ZnNa2KF6 (P21/c, #14) / r²SCAN / field gradient Vzz (K) -2.93 ×10²¹ V/m² / field gradient's asymmetry (K) 0.62 / quadrupole coupling size (K) 4.28 MHz / highest NQR line (K) 2.27 MHz / field gradient Vzz (Na) 0.87 ×10²¹ V/m² / field gradient's asymmetry (Na) 0.99
LaRbCl4 (Pnma, #62) / r2SCAN+rVV10 / field gradient Vzz (Rb) -2.69 ×10²¹ V/m² / field gradient's asymmetry (Rb) 0.80 / quadrupole coupling size (Rb) 8.70 MHz / highest NQR line (Rb) 4.79 MHz / field gradient Vzz (La) -3.03 ×10²¹ V/m² / field gradient's asymmetry (La) 0.83